Computed values

Calculations on the aqueous conversion of [Cu(C6H5O2)(H2O)3]⁺ (square pyramidal, doublet, ligand bound by 1 phenolic O and 1 phenolic OH, protonated at coordinated phenolic O) to [Cu(C6H5O2)(H2O)4]⁺ (square pyramidal, doublet, ligand bound by 1 phenolic O, protonated at phenolic O) (balanced by liquid water; ligand, in any protonation state: catecholate) with LC-ωPBE-D3(BJ)/SMD//B3LYP-D4 with no outer waters (remark: not checked against measurements) yield a ΔG°(25 °C) of 10.6 kJ mol⁻¹.

Calculations on one N2 molecule in organosilicate glass (SiCOH) with one methyl group to three Si (modelled as Si30C10O55H30) (at one cell's bottleneck, centred 1.83 Å from the nearest atom of the undisturbed glass, closest contact N to H 2.46 Å) with r2SCAN+rVV10 (remark: not checked against measurements; the glass is a bond-switching model) yield a permeation activation energy EP (maximum along the most favorable pathway through the glass, measured from the free gas) of 0.36 eV, an Ea for diffusion (highest transition state on the easiest route through the glass vs. the most stable site) of 0.58 eV and a zero-point energy correction to the permeation barrier of 0.04 eV.

With optB88-vdW//r2SCAN+rVV10, we obtain for the reaction O-H* + MoCl5 → O-MoCl4* + HCl at a full inhibitor layer of HCOOH (bound by HCOOH + OH* → CHO2* + H2O; 4.5 per nm²) on a-Al2O3 with an OH site density of 7.2 sites/nm² (1.11 nm² cell) (remark: not checked against measurements; one patch of a glass that a learned potential made; other bonds change too; the slab has a lower form) an adsorbed-product state energy with respect to the isolated reactants of -0.22 eV and a reaction energy from the separated reactants to the separated products of 0.20 eV.

With transition-state theory on optB88-vdW//r2SCAN+rVV10, we obtain for trimethylamine adsorbed on bare W(110) (1.13 nm² cell) (remark: not checked against measurements) an Arrhenius parameter Ea of molecular desorption at 250 °C of 1.16 eV, a base-10 logarithm of the rate constant for desorption of the intact molecule in s⁻¹ at 150 °C of 3.1, a base-10 logarithm of the rate constant for desorption of the intact molecule in s⁻¹ at 250 °C of 5.8, a base-10 logarithm of the rate constant for desorption of the intact molecule in s⁻¹ at 350 °C of 7.6 and a base-10 logarithm of the rate constant for desorption of the intact molecule in s⁻¹ at 450 °C of 8.8.

With ωB97M(2)//PBE0-D3(BJ), we obtain for the gas-phase reaction Ru(chd)(CO)3 → Ru(chd)(CO)2 + CO (chd: 1,3-cyclohexadiene) (remark: the same calculation in ωB97M-V missed its lab check) an enthalpy of reaction at 298 K of 173.0 kJ mol⁻¹.

With HSE06-D3(BJ)//r2SCAN+rVV10, we obtain for a full inhibitor layer of (dimethylamino)trimethylsilane (bound by SiMe3(NMe2) + F* → C2H6N* + SiC3H9F) on HfO2 (amorphous, 6.7 surface F per nm²) (1.19 nm² cell, 2.5 molecules per nm²) (remark: r2SCAN+rVV10 missed its lab check on layers' densities and losses; another form might fill its gaps; one patch of a glass that a learned potential made; the slab has a lower form; this layer may not form) an average reaction energy per molecule of -0.23 eV and an energy change on re-adsorption of the most loosely bound inhibitor molecule of -0.09 eV.

With r2SCAN+rVV10, we obtain for ZrO2 in the polar orthorhombic Pca2_1 structure with Y replacing 12.5% and Ge replacing 6.25% of the cations, charge-balanced by vacancies on 3.12% of the O sites (stress-free, one quasi-random Zr26Y4Ge2O62 cell) (remark: not checked against measurements; the polar phase is strongly distorted) a lattice constant a of 5.256 angstrom, a cell length b of 5.102 angstrom and a lattice constant c of 5.126 angstrom.

With HSE06, we obtain for the V(O)-Ge(Si) associate in quartz (O2Si) (P3_221, No. 154) (charge -1, spin 1/2, about C1 symmetry, nucleus: O with 1 Si at 1.57 Å and 1 Ge at 1.87 Å, 1.87 Å from the atom with the most spin) (remark: a lower, rearranged state exists) a ¹⁷O isotropic hyperfine coupling constant of -149 MHz, an axial component of the ¹⁷O hyperfine tensor, (A∥ − A_iso)/2 of -13.3 MHz, an eQV_zz/h at the ¹⁷O nucleus of -5.08 MHz, a η_EFG of 0.36, an atomic spin population (Voronoi partitioning) of 0.097 electrons and a site-projected net spin of s character (PAW sphere) of 0.016 electrons.

With r2SCAN, we obtain for ZrO2:Al (Pca2₁, 6.25% cation-site substitution, 1.56% of O sites vacant for charge balance) ((111) film at +2% biaxial strain, one quasi-random Zr30Al2O63 cell, single domain, axis 1 the long one and 3 along the polarization as counted from fluorite) (remark: not checked against measurements; functionals disagree widely) a d33,f along the film normal of 1.54 pm/V.

With r2SCAN-D4//ωB97X-D3(BJ), we obtain for the gas-phase ion-pair formation e⁻ + GeF(NH2)3 → GeF(NH2)2⁺ + NH2⁻ + e⁻ (remark: not checked against measurements) a thermodynamic threshold energy at 0 K of 10.19 eV.

With r2SCAN, we obtain for wurtzite AlN with Sb on 25% of the cation sites (stress-free, one quasi-random Al36Sb12N48 cell) (remark: the same calculation in HSE06 missed its lab check) a computed energy band gap (counting any defect levels) of 1.1 eV.

With optB88-vdW//rev-vdW-DF2, we obtain for Ru(C2H5)(CO)2 adsorbed on the Ru(0001) surface (remark: the same calculation in rev-vdW-DF2 missed its lab check) a formation energy relative to Ru(s), CH4(g), H2O(g) and H2(g) of 3.37 eV.

Calculations on gaseous Si(CF3)Cl2 (name: dichloro(trifluoromethyl)silicon) with binary-encounter-Bethe (BEB) theory on Hartree-Fock orbitals with an ωB97M-V threshold (remark: not checked against measurements) yield a total electron-impact ionization cross section at 10 eV of 0.0662 Å², a total electron-impact ionization cross section at 12 eV of 0.256 Å², a total electron-impact ionization cross section at 15 eV of 0.853 Å², a total electron-impact ionization cross section at 20 eV of 2.99 Å², a total electron-impact ionization cross section at 30 eV of 6.88 Å² and a total electron-impact ionization cross section at 50 eV of 10.7 Å².

Calculations on the reaction SiH2* → SiH* + H* (decomposition of an adsorbed fragment; the group's H moves to a surface Si atom that is bonded to its site) bridging neighbouring atoms of two dimers in one row (Ge and Ge) on otherwise clean Si(001)-2×1 (2.36 nm² cell) with RPBE//r2SCAN+rVV10 (remark: not checked against measurements) yield a reaction energy to the product, at the best site found of -0.54 eV.

Calculations on the fcc Ir(111) / δ-Ni2Si(010) junction (listed from the bottom up, matched at 11:2 surface cells, strained by up to 2%, each crystal's close-packed rows turned from the last one's by 1°) with r2SCAN (remark: an idealized interface) yield a Bader charge per area on the lower Ir (positive = electron loss) of -4.4 e/nm² and a net charge per unit area of the upper Ni2Si from Bader analysis of 4.4 e/nm².

Calculations on the H(i)-Ge(Si) associate in diamond cubic Si (Fd-3m, No. 227) (charge 0, spin 1/2, about C3v symmetry) with HSE06 (remark: this charge is never the stable one; probably depends on the cell's size) yield an integrated spin density summed over all Ge sites of 0.16 electrons, an integrated spin density summed over all H sites of 0.06 electrons and an integrated spin density summed over all Si sites of 0.78 electrons.

With r2SCAN+rVV10, we obtain for a shorted thin-film capacitor of wurtzite-structured Ga0.67Sc0.33N(0001) with Nb-terminated NbN(111) as top and bottom electrodes (8 cation planes thick, ordered alloy with zigzag chains of the rarer cation, rock-salt NbN strained to fit the film, abrupt single-domain model, at the interface that the polarization points away from) (remark: not checked against measurements; the electrode is strained by up to 6.2%) a distance between the film's outermost cation plane and the first electrode plane of 2.68 angstrom, a buckling of the first electrode layer of 0.07 angstrom, a total Bader charge in the interface-side half of the electrode slab of 4.40 e/nm², a mean Bader charge q_Bader of the film's outermost N of -1.69 e and a max. height of film N above the film's terminating cation layer of 0.61 angstrom.

With HSE06, we obtain for wurtzite Al0.75Sc0.25N doped with Ca on 18.8% of cation sites and charge-compensated by vacancies on 6.25% of the N sites (stress-free, one quasi-random Al27Sc12Ca9N45 cell) (remark: the same calculation in r2SCAN+rVV10 missed its lab check) a thickness-extensional coupling factor squared, k_t² of 22.6 %.

Calculations on an anatase cell of 8 TiO2 units with gadolinium replacing 1 of the titanium atoms and 1 H in the interstices (lowest arrangement found, stress-free, space group P1, the ideal anatase cell's axes a ≤ b) with r2SCAN+rVV10 (remark: not checked against measurements) yield an a of 3.760 angstrom, a unit-cell dimension b of 3.781 angstrom, a lattice parameter c of 10.196 angstrom, a V/Z of 36.22 Å^3 and a largest cell-angle deviation Δθ_max from 90° of 1.3 deg.

With r2SCAN on r2SCAN+rVV10 geometries, we obtain for an N atom (bonded to 3 Ti of the surface) of adsorbed atomic N on fully oxygen-covered TiN(111), with the O adatoms extending the N sublattice and a third of them carrying H (coverage 1.08 per nm²) (remark: an idealized termination; a bond of the surface opens) a ground-state partial charge on N from Bader analysis of -1.43 e, a Bader atomic charge q(N) in the core-hole final state, hole charge counted of -1.25 e and a Bader electrons gained by the adsorbate upon core-hole creation (overestimates the charge transfer) of 0.83.

Calculations on the initial uptake of (1-ethyl-1,4-cyclohexadiene)(ethylbenzene)ruthenium after the inhibitor aniline (100 Pa; a full layer wherever it stays) on TiN(100) (bare) vs. a-Si3N4 (NH2: 4.3 nm⁻², NH: 4.3 nm⁻²) (precursor at 10 Pa) with transition-state theory on r2SCAN+rVV10 (no better than guessing on published processes) (remark: this method missed its lab check on sticking probabilities; first steps on ideal surfaces, not a film's selectivity; one patch of a glass that a learned potential made; the limits are for a further step that takes 1 s or no time; the slab has a lower form; this approach missed its lab check on selectivity; uptake on Si3N4 is rough; uptake on TiN(100) is rough) yield a lower bound of log10 of the TiN(100)-to-Si3N4 uptake-rate ratio at 150 °C of -54.4 and an upper-bound log10 uptake-rate ratio TiN(100)/Si3N4 at 150 °C of -52.2.

Calculations on the band of the antisymmetric C-H stretch of CH3 bonded to C (2 modes per cell) at the reacting site after the step EtSH → SEt* + H* (EtSH dissociates at a bond to H) on bare Mo(110) (1.1 nm² cell) with PBEsol (remark: not checked against measurements; the product may have lower forms) yield an infrared band strength per cell for out-of-plane polarisation of 2.5 km/mol.

With r2SCAN, we obtain for Cu (Fm-3m, No. 225) (under a constant hydrostatic pressure of 8 GPa, in tension along [100], other stresses relaxed, stress and strain counted from the hydrostatic state) (remark: past the first instability in r2SCAN) an interatomic distance for the most elongated Cu–Cu neighbor pair under 40% tensile strain of 2.960 angstrom, an interatomic distance for the most elongated Cu–Cu neighbor pair under 42.5% tensile strain of 2.995 angstrom, an interatomic distance for the most elongated Cu–Cu neighbor pair under 45% tensile strain of 3.031 angstrom and an interatomic distance for the most elongated Cu–Cu neighbor pair under 47.5% tensile strain of 3.067 angstrom.

With B3LYP-D4/C-PCM, we obtain for the second transition state in the aqueous cleavage of the Si-N bond of Si(OH)3-NHSiH3 (a cluster model of silicon nitride) by F⁻ with NH4⁺ (3 further explicit waters, etchant at 1 mol/L, its parts already together, associative path; at this point: H transfer) a r(Si–N_leaving) of 1.865 angstrom and an imaginary-mode frequency νi (magnitude) of 1059 cm⁻¹.